DFT results

Zr2P2S in I4/mmm, #139 by GGA-PBEsol (remark: without LO-TO splitting) → maximum zone-center phonon frequency (no LO-TO splitting) 413 1/cm
Zn3CdO8 in R-3, #148 by WC (remark: doubtful: it includes the strain energy of another functional's geometry) → E_f -0.7 eV/atom
Na2AgAuTe2 in P-6m2, #187 by r²SCAN (remark: without LO-TO splitting) → maximum zone-center phonon frequency (no LO-TO splitting) 167 1/cm
InGaAl2P4 in Amm2, #38 by LDA (remark: doubtful: it includes the strain energy of another functional's geometry) → E_f -0.4 eV/atom